formula & symmetry & case & method & remark & IP [eV] \\
\hline
(112) DyPaO$_4$ surface & I4$_1$/amd & - & r²SCAN & 4f levels left out & 6.60 \\
(0001) CaZnPbAs$_2$ surface & P$\bar{3}$m1 & - & r2SCAN+rVV10 & - & 3.80 \\
(10$\bar{1}$0) Mn$_2$Cr$_5$SbO$_{12}$ surface & P$\bar{3}$m1 & - & r2SCAN+U & - & 4.87 \\
(0001) CaSn$_2$As$_2$ surface & R$\bar{3}$m & - & r2SCAN+rVV10 & - & 3.77 \\
Cs3YAs2 & Ibam & (010) surface & r²SCAN & - & 1.64 \\
(001) RbHf$_4$Ta$_2$N$_9$ surface & Cmcm & - & r²SCAN & - & 3.20 \\
(102) MgBeTe$_2$ surface & I$\bar{4}$2d & - & r2SCAN+rVV10 & - & 5.75 \\
(010) Al$_3$BN$_4$ surface & Cm & - & r²SCAN & - & 5.46 \\
(110) copper(I) perrhenate surface & P$\bar{4}$3m & - & r2SCAN+U+rVV10 & - & 7.24 \\
(010) SrLaSnSbO$_7$ surface & Imma & - & r²SCAN & - & 5.36 \\
ThAl4C4 & P-3m1 & (01-11) surface & r²SCAN & - & 3.87 \\
LiInSe2 & Pna21 & (010) surface & r2SCAN+rVV10 & - & 6.22 \\